DFT results

Task: estimate the ωB97M-V//ωB97X-D3(BJ) result for the product complex formed when Ta(N(CH3)2)5 is silylated by Si2H6 in the gas phase to Ta(N(CH3)2)4(SiH3) and SiH3N(CH3)2 (calculated as a singlet) (remark: not checked against measurements).
Answer: enthalpy change from the free reactants at 298 K -3.5 kJ/mol

Task: estimate the PW6B95-D3(BJ)//ωB97X-D3(BJ) result for the pre-reaction complex of the gas-phase protolysis Ti(NH2)Br3 + NH3 → Ti(NH2)2Br2 + HBr (calculated as a singlet) (remark: not checked against measurements).
Answer: enthalpy change from the free reactants at 298 K -64.8 kJ/mol

Q: What does ωB97M-V//ωB97X-D3(BJ) give for the reactant complex of the gas-phase protolysis MoH2(EtCp)2 + HCOOH → MoH(EtCp)2(HCOO) + H2 (calculated as a singlet) (remark: not checked against measurements)?
A: The enthalpy change from the free reactants at 298 K is -40.1 kJ/mol.

Task: estimate the r2SCAN-D4//ωB97X-D3(BJ) result for the product complex for the gas-phase ligand-exchange reaction Pt(CH3)F5 + Al(CH3)3 → Pt(CH3)2F4 + Al(CH3)2F (triplet spin state) (remark: not checked against measurements; a species has a lower, rearranged form; strong spin-orbit coupling is left out; a species is a high-lying triplet, not what would really form).
Answer: enthalpy change from the free reactants at 298 K -579.3 kJ/mol